DFT results

r2SCAN meta-GGA run on Sc2AlInO6 [R3] (remark: doubtful: it includes the strain energy of another functional's geometry) finished: mixing energy relative to ScInO3 and ScAlO3 in the R3c structure = 26.53 meV/atom